First-principles data

With B3LYP-D4/C-PCM, we obtain for the aqueous cleavage of the Y-O bond of Y(OH)F(H2O)-OY(OH)2(H2O) (a cluster model of Y2O3) by OH⁻ (3 further explicit waters, etchant at 1 mol/L, hydrolysis) (remark: this method missed its lab check; the metal has fewer neighbors than in many solids, so may react far more easily than its film; the metal may hold too few waters; ωB97M-V's barriers on metals are below measured ones; forms with a further bridge, which can be much lower, were left out) a Gibbs energy rise at 25 °C (between the two points that set ωB97M-V's barrier) of 34.2 kJ/mol. With r2SCAN, we obtain for near-interfacial V_O in an amorphous HfO2/In3GaZn2O8 bilayer, both layers amorphous (2.8 Å into the amorphous In3GaZn2O8 from interface 2, at a site bonded to 3 In + 1 Zn, Fermi level at the VBM of amorphous In3GaZn2O8, against O2 molecules) (remark: one site in one model; a lower structure may be missing; not checked against measurements) a formation energy (charge +2) of 1.51 eV. Calculations on the gas-phase dissociation AlCl2(Me-amd)⁻ → AlCl2 + Me-amd⁻ (Me-amd: N,N'-dimethylacetamidinato) with ωB97M-V//ωB97X-D3(BJ) (remark: not checked against measurements; the ion is at best metastable; a dipole-bound anion wouldn't show in this basis) yield a dissociation energy at 0 K of 3.58 eV. With ωB97M-V/SMD//B3LYP-D4, we obtain for the intermediate in the aqueous cleavage of the Ge-O bond of Ge(OH)3-OSi(OH)3 (a cluster model of SiGe's oxide) by HF2⁻ (3 further explicit waters, etchant at 1 mol/L, associative path; at this point: adduct) a Ge-O Wiberg bond order (bond to the leaving group) of 0.68, an intrinsic atomic orbital charge on the central Ge of 1.77 e, an intrinsic atomic orbital charge on the leaving O of -0.99 e and a Ge-F Wiberg bond order (new bond) of 0.47. With PBE0-D3(BJ)//ωB97X-D3(BJ), we obtain for the gas-phase dissociative ionization e⁻ + AlMe3(SMe2) → AlMe3⁺ + Me2S + 2 e⁻ (remark: not checked against measurements) a thermochemical threshold energy at 0 K of 9.52 eV. Calculations on the reaction CH3C(CH2)CH2* → tmm* + H* on N-terminated ε-TaN(10-11) (tmm: trimethylenemethane) with RPBE//rev-vdW-DF2 yield an activation barrier from the adsorbed reactant of 0.67 eV. With r2SCAN+rVV10, we obtain for the reaction Si-O + NH3 → Si-NH2 + H-O of one molecule with one Si-O bond in SiO2 glass (at one 1.63 Å bond picked for a low transition state, with the attacked Si bonded to 4 O, and the leaving O to 2 Si at an angle of 143° to the bond, with the molecule beside it, before it reacts) (remark: a learned potential made the glass; other bonds change too) a Bader charge of the attacked Si of 3.27 e, a Bader charge of the leaving O of -1.63 e, a Bader charge of the molecule's N of -1.28 e and a Bader charge of the transferred H of 0.44 e. Calculations on a Zn atom (bonded to 4 O; 3.83 Å from the defect) at interstitial H (charge -1; as a hydroxyl; nearest metals Ga at 2.4 Å, Zn at 2.5 Å, In at 3.1 Å, Ga at 3.4 Å and Zn at 3.6 Å) in low-density amorphous InGaZnO4 (5.53 g/cm³) with LAK on r2SCAN geometries (remark: such values missed their lab check; a learned potential made the glass; metals trap two of the electrons, and in HSE06 such forms are almost never as stable as charge +1; includes a lasting rearrangement of the glass) yield a quadrupole coupling C_Q of ⁶⁷Zn of 16.9 MHz. Calculations on the I–vacancy complex in iridium (Ir) (space group Fm-3m) (I next to 12 Ir, including the vacancy's formation, I taken from HI with release of H2) with r2SCAN (remark: not checked against measurements) yield a solution energy (without zero-point energy) of 4.92 eV and a solution energy (with zero-point energy) of 4.93 eV. Calculations on N(Al) in aluminum nitride (AlN) (net spin 1 μB at charge -1 and 2 μB at charge -2) with DD-r2SCAN + one-dimensional multiphonon theory with HSE06 coupling (remark: one vibration describes it poorly; such values missed their lab check badly, and real capture can be far faster) yield a direct multiphonon capture cross-section at 300 K (electron capture at charge -1) of 1.1e-18 cm². Calculations on a Ga atom (bonded to 4 O; 3.23 Å from the defect) at an O vacancy holding one H (charge +1; as H on metal; the missing O was bonded to 3 Ga; nearest metals Ga at 1.8 Å, Ga at 2.2 Å, Ga at 2.3 Å, Ga at 2.8 Å and Ga at 3.4 Å) in amorphous In-Ga mixed oxide with a molar In-to-Ga ratio of 1:5 with HSE06 on r2SCAN geometries (remark: such values missed their lab check; a learned potential made the glass) yield a quadrupole coupling C_Q of ⁷¹Ga of 19.2 MHz. Calculations on the gas-phase reaction PH3 → PH2 + H with a collision-limit estimate on PBE0-D3(BJ) (remark: not checked against measurements) yield a log10 of an upper bound on the high-pressure rate constant in s⁻¹ (200 °C) of -19.9, a log10 of an upper bound on the high-pressure rate constant in s⁻¹ (300 °C) of -13.5 and a log10 of an upper bound on the high-pressure rate constant in s⁻¹ (400 °C) of -9.0. Calculations on Al(CH3)2ClF on Al-terminated Al3Ta(110) with rev-vdW-DF2 (remark: this method missed its lab check) yield a formation energy (against Al(s), CH4(g), HCl(g), HF(g) and H2(g)) of -3.29 eV. With rev-vdW-DF2, we obtain for surface-bound SiOCH3 on (210)-oriented HfSi (silicon termination, axial lengths b < c < a) a shortest bond from adsorbate O to surface Hf of 2.15 Å, a shortest bond from adsorbate Si to surface Si of 2.44 Å, a shortest bond from adsorbate Si to surface Hf of 2.74 Å, a C-H bond length within the adsorbate of 1.10 Å, a C-O bond length within the adsorbate of 1.44 Å and a O-Si bond length within the adsorbate of 1.82 Å. With LAK on r2SCAN geometries, we obtain for an O atom (bonded to 3 In and 1 Zn; 3.09 Å from the defect) at an O vacancy holding one H (charge -1; as H on metal; the missing O was bonded to 1 In and 3 Zn; nearest metals Zn at 2.0 Å, Zn at 2.1 Å, Zn at 2.4 Å, In at 2.5 Å and Zn at 3.1 Å) in amorphous In-Zn mixed oxide with a molar In-to-Zn ratio of 1:3 (remark: such values missed their lab check; a learned potential made the glass; it may ionize in a larger cell; metals trap two of the electrons, and in HSE06 such forms are almost never as stable as charge +1; includes a lasting rearrangement of the glass) a quadrupole coupling C_Q of ¹⁷O of 1.18 MHz. With PBE0-D3(BJ)/SMD//B3LYP-D4, we obtain for the splitting of Si(OSiH3)(SiH3)2-SiH3 (a cluster standing in for silicon buried under its native oxide film) at its Si-Si bond by OH⁻ dissolved in water (3 further explicit waters, etchant at 1 mol/L, associative path) (remark: this method missed its lab check; in ωB97M-V/SMD it lies below a neighboring minimum, so is no barrier from that side) a Gibbs energy of the first transition state relative to the separated reactants (Si-O forms and H transfer, 25 °C) of 36.2 kJ/mol and a Gibbs energy of the third transition state relative to the separated reactants (H transfer, 25 °C) of 12.9 kJ/mol.